Calculations on SiS2 in P42/nmc with LDA (VWN) yield a calculated direct band gap of 1.788 eV.
Calculations on the (010) surface of B33 HfNi in Cmcm (19.4 Å film) with PET-OMAD-S (machine-learned potential) yield a surface energy of 1.62 J m⁻².
With r²SCAN+D4, we obtain for monoclinic Ga6 In2 Sb1 Se5 Te2 in Pm, #6 (closely spaced impurity pair) (remark: doubtful: it includes the strain energy of another functional's geometry) a pairwise interaction energy ΔE$_{int}$ (positive = repulsive) of -0.022 eV.
With PET-OMat-S (machine-learned potential), we obtain for orthorhombic Al1 In1 N6 Sc3 Y1 in Pmm2, #25 (remark: doubtful: the cell and its end members may not have kept one structure) a ΔE$_{mix}$ vs. Pmm2 YSc$_{3}$In$_{2}$N$_{6}$ and Pmm2 YSc$_{3}$Al$_{2}$N$_{6}$ of 36.87 meV atom⁻¹.
Calculations on the monoclinic Ag2 Cu1 Sn1(010) surface in P2$_{1}$/m, #11 (d$_{slab}$ = 4.6 Å) with PET-MAD-S 1.6 (machine-learned potential) yield a surface energy of 0.80 J m⁻².
With DFT-PBEsol, we obtain for the trigonal Br6 Cd1 Cs2 Mg1(10-10) surface in P-3m1, #164 (d$_{slab}$ = 13.1 Å) an ionization potential (IP) of 5.82 eV.
With DFT-r2SCAN, we obtain for Si at the As position (Si$_{\mathrm{As}}$) in rock-salt aluminium arsenide (on 1 of 27 sublattice sites) (remark: doubtful) a D(E) averaged from about 0.4 eV below to about 0.4 eV above E$_{F}$ of 0.289 states/eV per atom.
With HSE06@PBE, we obtain for the monoclinic gallia(001) surface (d$_{slab}$ = 11.4 Å) an ionization potential (IP) of 8.18 eV.